Calculated properties

formula, case, theory, remark, "Sn 3d5/2 BE (vs. E_vac of the adsorbate-free surface, one-point calibration to experiment) [eV]"
non-crystalline SiO2 carrying 4.1 OH per nm² of surface, "Sn atom (in C8H25N4Sn; bonded to 4 N, and to O of the surface) of reacted Sn(NMe2)4 (turned into C8H25N4Sn (with H from the slab, on O)), coverage 0.69 per nm²", r²SCAN ΔSCF on r²SCAN+rVV10 geometries, "its lab check passed, but had no case like this; one small patch, and a learned potential made the glass; the surface is metastable, as it has a lower form; its calibration, in a metal, may not carry over; other products may be lower", 492.10